Crystal, Case, Theory, Remark, ZPE contribution to E_coads of both molecules before reaction [eV]
a-SiO2 with 4.1 Si-CH3 groups/nm², "etch step (*O)3Si(CH3) + HF(g) + NH3(g) → (*O)3SiF + CH4(g) + NH3(g) (HF replacing CH3, with NH3 as the proton's relay), Si site, reactant r(Si-O) = 1.61, 1.64, 1.66 Å and r(Si-C) = 1.84 Å, rupture of the 1.84 Å bond, A_cell = 1.45 nm²", r2SCAN+rVV10, one patch of a glass that a learned potential made; one site of one small amorphous model, 0.15